Computed values

Mg3Te2S (space group Cc), biaxially strained by -0.75% in the (001) plane by r²SCAN → computed smallest direct gap 3.015 eV
VWRhPt (space group Pmmm), +4.5% shear deformation between [100] and [001] by GAM → density of states within about 0.2 eV of the Fermi level 0.602 states/eV per atom, mean Fermi velocity 5.126 10⁵ m/s, energy relative to the unstrained cell 19.04 meV/atom, shear stress 9.364 GPa